According to r2SCAN, K4Ac3BiO8 (R-3m) has an electron mass (in the ab plane) of 5.6 m_e and an electron mass (along c) of 2.8 m_e.
At the r2SCAN+U level, tetragonal CrO₆TaZr (P4₂nm, No. 102) shows an electron mass (in the ab plane) of 2.0 m_e and an electron mass (along c) of 1.0 m_e.
According to r2SCAN+U, thortveitite-type Mn2P2O7 (C2/m) has an electron mass (along a) of 0.48 m_e, an electron mass (along b) of 0.51 m_e and an electron mass (normal to the ab plane) of 0.54 m_e.
At the r2SCAN+rVV10 level, trigonal Br₈Cs₃Hg₂Tl (P-3m1, No. 164) shows an electron mass (in the ab plane) of 0.36 m_e and an electron mass (along c) of 4.3 m_e.
At the r2SCAN level, orthorhombic BCsNa₂O₁₁P₂Y₂ (Cmcm, No. 63) shows an electron mass (along a) of 0.44 m_e, an electron mass (along b) of 0.52 m_e and an electron mass (along c) of 0.56 m_e.
At the r2SCAN+rVV10 level, rhombohedral Br₆In₂SnSr (R3, No. 146) shows an electron mass (in the ab plane) of 2.0 m_e and an electron mass (along c) of 0.71 m_e.
According to r2SCAN, tetragonal CuH₄Li₂Na (I-42m, No. 121) has an electron mass (in the ab plane) of 0.59 m_e and an electron mass (along c) of 0.43 m_e.
According to r2SCAN+rVV10, orthorhombic CdCsNpS₃ (Cmcm, No. 63) has an electron mass (along a) of 1.0 m_e, an electron mass (along c) of 1.0 m_e and an electron mass (along b) of 1.8 m_e.
According to r2SCAN, Ba2La3Ti3NbO15 (P3c1) has an electron mass (in the ab plane) of 2.4 m_e.
At the r2SCAN+rVV10 level, triclinic C₁₆H₁₁NOS₂ (P-1, No. 2) shows an electron mass (along a) of 4.5 m_e.
According to r2SCAN+U, orthorhombic BiCrMg₂O₆ (Cmcm, No. 63) has an electron mass (along c) of 1.3 m_e, an electron mass (along b) of 3.4 m_e and an electron mass (along a) of 6.9 m_e.
According to r2SCAN+rVV10, rhombohedral Ag₂Cl₆NaSb (R3, No. 146) has an electron mass (in the ab plane) of 0.89 m_e and an electron mass (along c) of 12 m_e.
According to r2SCAN+rVV10, monoclinic AsBaCuSe₃ (P2₁/m, No. 11) has an electron mass (along b) of 0.13 m_e, an electron mass (at 8° from a) of 0.51 m_e and an electron mass (at 8° from the normal to the ab plane) of 5.5 m_e.
According to r2SCAN+U, Co5(P2O7)4 (P-1) has an electron mass (along [101]) of 45 m_e.
At the r2SCAN+U level, tetragonal BiCoO₆Sr₂ (I4/m, No. 87) shows an electron mass (in the ab plane) of 0.64 m_e and an electron mass (along c) of 0.39 m_e.
According to r2SCAN+rVV10, triclinic C₃₀H₄₆ (P-1, No. 2) has an electron mass (along a) of 5.5 m_e.
According to r2SCAN, Ba4Ir3TaO12 (R-3m) has an electron mass (in the ab plane) of 1.7 m_e and an electron mass (along c) of 0.44 m_e.
At the r2SCAN+rVV10 level, orthorhombic MgNa₂Sb₂Zn (Ibam, No. 72) shows an electron mass (along a) of 0.26 m_e, an electron mass (along c) of 0.46 m_e and an electron mass (along b) of 0.66 m_e.
According to r2SCAN, orthorhombic LaRh₂Sb₂Ta (Pmn2₁, No. 31) has an electron mass (along b) of 0.37 m_e, an electron mass (along a) of 0.44 m_e and an electron mass (along c) of 1.2 m_e.
According to r2SCAN, Ba2Bi2Si4O13 (C2/c) has an electron mass (at 13° from the normal to the bc plane) of 1.9 m_e, an electron mass (along b) of 4.2 m_e and an electron mass (at 13° from c) of 4.3 m_e.
According to r2SCAN, tetragonal CaFS₂Sc (P4/nmm, No. 129) has an electron mass (in the ab plane) of 0.31 m_e.
At the r2SCAN+rVV10 level, monoclinic C₁₂H₂₀N₂O₂ (C2/c, No. 15) shows an electron mass (at 2° from the normal to the bc plane) of 11 m_e, an electron mass (at 2° from c) of 19 m_e and an electron mass (along b) of 44 m_e.
At the r2SCAN+rVV10 level, triclinic C₁₃H₉N₂O₃ReS (P-1, No. 2) shows an electron mass (at 3° from b) of 2.2 m_e, an electron mass (at 7° from the normal to the bc plane) of 9.9 m_e and an electron mass (at 8° from the normal to the ab plane) of 34 m_e.
At the r2SCAN level, trigonal Cs₂IrO₆Pd (P-3m1, No. 164) shows an electron mass (in the ab plane) of 11 m_e and an electron mass (along c) of 21 m_e.